Computed values

When gaseous TiCl(OMe)2 (name: chlorodimethoxotitanium) is calculated with ωB97M-V//ωB97X-D3(BJ) (remark: not checked against measurements), the ionisation energy (vertical) is 7.82 eV, the first adiabatic ionization energy is 7.52 eV and the vertical first electron affinity is 0.35 eV.
When gaseous GeCl2(NMe2)2 (name: dichlorobis(dimethylamino)germane) is calculated with ωB97M-V//ωB97X-D3(BJ) (remark: not checked against measurements), the ionisation energy (vertical) is 8.75 eV, the first adiabatic ionization energy is 8.03 eV, the adiabatic EA is 0.92 eV and the anion VDE is 2.66 eV.
When gaseous CoCl(CO)2 (name: dicarbonylchlorocobalt) is calculated with CCSD(T)//ωB97X-D3(BJ) (remark: not checked against measurements), the ionisation energy (vertical) is 9.03 eV, the vertical first electron affinity is 1.51 eV, the adiabatic EA is 2.05 eV and the anion VDE is 2.19 eV.
We ran ωB97M-V//ωB97X-D3(BJ) on gaseous InF3(NHMe2) (name: (dimethylamine)trifluoroindium) (remark: not checked against measurements) and found that its ionisation energy (vertical) is 11.69 eV, its adiabatic ionisation potential (AIP) for forming the cation as weakly bound fragments is 9.22 eV, its adiabatic EA is 1.22 eV and its anion VDE is 2.49 eV.
We ran PBE0-D3(BJ)//ωB97X-D3(BJ) on gaseous SO(OH) (name: hydroxooxosulfur) (remark: not checked against measurements) and found that its ionisation energy (vertical) is 9.30 eV, its first adiabatic ionization energy is 8.93 eV, its vertical first electron affinity is 0.45 eV, its adiabatic EA is 0.90 eV and its anion VDE is 1.18 eV.
We ran PBE0-D3(BJ)//ωB97X-D3(BJ) on gaseous GeMe2(OMe) (name: methoxodimethylgermanium) (remark: not checked against measurements) and found that its ionisation energy (vertical) is 7.42 eV, its first adiabatic ionization energy is 6.32 eV, its vertical first electron affinity is 0.70 eV, its adiabatic EA is 1.43 eV and its anion VDE is 1.94 eV.
When gaseous Nb(NMe2) (name: (dimethylamido)niobium) is calculated with PBE0-D3(BJ)//ωB97X-D3(BJ) (remark: not checked against measurements), the ionisation energy (vertical) is 6.28 eV, the first adiabatic ionization energy is 6.07 eV, the vertical first electron affinity is 0.33 eV, the adiabatic EA is 0.37 eV and the anion VDE is 0.37 eV.
We ran ωB97M-V//ωB97X-D3(BJ) on gaseous Zn(SH)2 (name: bis(sulfanyl)zinc) (remark: not checked against measurements) and found that its ionisation energy (vertical) is 9.85 eV, its first adiabatic ionization energy is 9.66 eV, its adiabatic EA is 0.65 eV and its anion VDE is 1.75 eV.